Simulation summary

[r2SCAN] Na₃GaRh₂O₆ (C2/m, no. 12): electron mass (at 2° from c) = 2.0 m_e, electron mass (along b) = 2.2 m_e, electron mass (at 2° from the normal to the bc plane) = 2.8 m_e
[r2SCAN+U] Li₂VO₂F₂ (Cm, no. 8): electron mass (at 10° from c) = 10 m_e, electron mass (along b) = 23 m_e
[r2SCAN] Mg₂InSbO₆ (R3, no. 146): electron mass (in the ab plane) = 0.34 m_e, electron mass (along c) = 0.33 m_e
[r2SCAN+rVV10] C₄H₁₄CdCl₂N₂O₅S (P2₁, no. 4): electron mass (along b) = 0.67 m_e, electron mass (at 11° from [101]) = 0.84 m_e, electron mass (at 12° from [10−1]) = 1.1 m_e
[r2SCAN] Hg₂OsF₈ (P1̄, no. 2): electron mass (at 12° from a) = 0.81 m_e, electron mass (at 6° from b) = 1.1 m_e, electron mass (at 10° from the normal to the ab plane) = 1.1 m_e
[r2SCAN] K3Cu(CN)4 (R3c): electron mass (in the ab plane) = 3.8 m_e, electron mass (along c) = 5.1 m_e
[r2SCAN+rVV10] K₃PrY₂Te₆ (C2/m, no. 12): electron mass (along b) = 0.43 m_e, electron mass (along a) = 0.43 m_e, electron mass (normal to the ab plane) = 0.74 m_e
[r2SCAN+U] KCeCu₂Cl₈ (P1̄, no. 2): electron mass (at 15° from [10−1]) = 5.6 m_e, electron mass (at 6° from [101]) = 9.8 m_e
[r2SCAN+U] Ca₆Co₃RhO₁₂ (P1̄, no. 2): electron mass (at 12° from [111]) = 2.5 m_e, electron mass (at 16° from [10−1]) = 6.9 m_e, electron mass (at 19° from [01−1]) = 11 m_e
[r2SCAN+rVV10] ordered CdSe₀.₂₅S₀.₇₅ (R3m, no. 160): electron mass (in the ab plane) = 0.14 m_e, electron mass (along c) = 0.15 m_e
[r2SCAN+rVV10] Po₂Se (P6₃mc, no. 186): electron mass (in the ab plane) = 0.098 m_e, electron mass (along c) = 0.16 m_e
[r2SCAN+rVV10] FrNbOBr₄ (C2, no. 5): electron mass (at 3° from c) = 1.4 m_e, electron mass (along b) = 3.7 m_e, electron mass (at 3° from the normal to the bc plane) = 15 m_e
[r2SCAN+rVV10] Na₂TlInCl₆ (R3, no. 146): electron mass (in the ab plane) = 2.9 m_e, electron mass (along c) = 2.3 m_e
[r2SCAN+rVV10] RaPb3Se4 (Cmmm): electron mass (along c) = 0.13 m_e, electron mass (along a) = 0.14 m_e, electron mass (along b) = 0.69 m_e
[r2SCAN] RbH₃ (R3m, no. 160): electron mass (in the ab plane) = 1.9 m_e, electron mass (along c) = 0.61 m_e
[r2SCAN+rVV10] GaBr2 (R3c): electron mass (in the ab plane) = 3.4 m_e, electron mass (along c) = 3.2 m_e